DFT results

Compound; Case; Theory; Remark; Cell volume divided by the number of formula units [Å^3]; max. cell-angle deviation from 90° [°]
rutile cell of 8 TiO₂ formula units with 2 Ti replaced with Y and 1 O atom removed; lowest-energy config. found, (110) film strained to match RuO₂, s.g. Cm, ideal rutile axes a ≤ b; LDA; "not checked against measurements; the rutile cell may be better seen as another phase, as it has trigonal-prismatic sites; the rutile cell is partly reconstructed; for one orientation of the dopants"; 33.05; 11.1